Calculated properties

ordered AlP₀.₅Sb₀.₅ [P-4m2, #115], (110) in-plane biaxial strain of +2% by PBEsol on HSE06 bands + SOC (remark: doubtful) => average hole mobility in the strained plane at 300 K 618.6 cm²/(V s)
ordered Hf₀.₅Ti₀.₅S₂ [P-3m1, #164], (0001) in-plane biaxial strain of +2.4% by PBEsol on HSE06 bands + SOC (remark: doubtful) => average hole mobility in the strained plane at 300 K 13.46 cm²/(V s)